Calculated properties

Within HSE06 ΔSCF on r2SCAN+rVV10 geometries, a surface O atom (bonded to 3 Zr, and to Hf of the adsorbate; 0.6 Å below the adsorbate-free surface's top heavy atom) beside intact adsorbed HfI4 on (-111)-oriented monoclinic ZrO2 after surface hydroxylation (4.5 × 10¹⁴ OH/cm² in bridging sites) (adsorbed at an areal density of 0.75/nm²) (remark: its lab check passed, but had no case like this; a bond of the surface opens) is found to have a core-level O 1s binding energy (from the vacuum level of the adsorbate-free surface, calibrated to one measured line) of 534.94 eV and a core-level O 1s binding-energy shift (relative to the substrate's own line) of 0.31 eV.